[r2SCAN+rVV10] N-terminated tungsten carbide-type tantalum nitride (0001)–tungsten(110) interface: work of separation = 5.77 J/m², work of adhesion (at most twice the metal's surface energy) = 5.77 J/m², contact angle = 62 degrees, spacing = 1.52 Å
[r2SCAN+rVV10] C-terminated molybdenum monocarbide (0001)–silver(111) interface: work of separation = 2.87 J/m², work of adhesion (at most twice the metal's surface energy) = 2.48 J/m², contact angle = 0 degrees, spacing = 1.68 Å
[r2SCAN+rVV10] P-421m BaSe3(101) on P63/mmc InSe(0001): work of separation = 0.28 J/m², shortest distance across = 3.08 Å, interface dipole = -0.10 eV
[r2SCAN+rVV10] tetragonal tin(110)/cubic hafnium nitride (100) stack: work of separation = 1.60 J/m², shortest distance across = 2.72 Å, contact potential = 2.34 eV